First-principles data

At the DFT (r2SCAN) level, a Ga atom (bonded to 4 O; 2.76 Å from the defect) at an O vacancy holding two H (charge 0; as two H on metals; the missing O was bonded to 1 In, 1 Ga and 1 Zn; nearest metals Zn at 2.1 Å, In at 2.1 Å, Zn at 2.7 Å, Ga at 3.0 Å and Ga at 3.1 Å) in a-InGaZnO$_{4}$ model prepared by cooling at 3 K/ps (remark: such values missed their lab check; a learned potential made the glass) shows a ⁷¹Ga quadrupole coupling C_Q (eQV_zz/h) of 28.3 MHz and an EFG asymmetry parameter η of 0.52.
At the r2SCAN with semicore states level, a Ga atom (bonded to 5 O at 1.82 to 2.13 Å) in Ga$_{2}$O$_{3}$ in the amorphous state (defect-free, melt-quenched sample 3) (remark: such values missed their lab check; a learned potential made the glass) shows a ⁷¹Ga quadrupole coupling C_Q (eQV_zz/h) of -26.8 MHz.
At the HSE06 on r2SCAN geometries level, a Ga atom (with a share of the trapped electrons; neighbours O at 1.84, 1.85 and 1.87 Å; nearest metal In at 2.70 Å; 1.59 Å from the defect) at an O vacancy (charge 0; the missing O was bonded to 2 In and 1 Ga; nearest metals Ga at 1.6 Å, In at 1.7 Å, In at 2.2 Å, Zn at 2.7 Å and Ga at 2.7 Å) in a-In–Ga–Zn–O with cation ratio In:Ga:Zn = 1:3:2 (remark: such values missed their lab check; a learned potential made the glass) shows a ⁷¹Ga quadrupole coupling C_Q (eQV_zz/h) of -8.3 MHz and an EFG asymmetry parameter η of 0.78.
According to LAK on r2SCAN geometries, a Ga atom (bonded to 4 O; 3.26 Å from the defect) at an O vacancy holding one H (charge -1; as H on metal; the missing O was bonded to 1 In and 3 Ga; nearest metals Ga at 1.5 Å, Ga at 2.1 Å, Ga at 2.1 Å, In at 2.3 Å and In at 3.5 Å) in amorphous In-Ga mixed oxide with a molar In-to-Ga ratio of 1:5 (remark: such values missed their lab check; a learned potential made the glass; metals trap two of the electrons, and in HSE06 such forms are almost never as stable as charge +1) has a ⁷¹Ga quadrupole coupling C_Q (eQV_zz/h) of 20.8 MHz.
According to LAK on r2SCAN geometries, a Ga atom (bonded to 6 O at 1.87 to 2.24 Å) in a-In–Ga–Zn–O with cation ratio In:Ga:Zn = 2:1:1 (defect-free, melt-quenched sample 1) (remark: such values missed their lab check; a learned potential made the glass) has a ⁷¹Ga quadrupole coupling C_Q (eQV_zz/h) of 8.1 MHz.
At the LAK on r2SCAN geometries level, a Ga atom (bonded to 5 O; 2.72 Å from the defect) at an O vacancy holding two H (charge +2; as one H on metal and a hydroxyl; the missing O was bonded to 1 In, 2 Ga and 1 Zn; nearest metals Zn at 1.8 Å, In at 2.0 Å, Ga at 2.4 Å, Ga at 2.8 Å and Ga at 3.2 Å) in a-In–Ga–Zn–O with cation ratio In:Ga:Zn = 1:2:1 (remark: such values missed their lab check; a learned potential made the glass; includes a lasting rearrangement of the glass) shows a ⁷¹Ga quadrupole coupling C_Q (eQV_zz/h) of 16.0 MHz.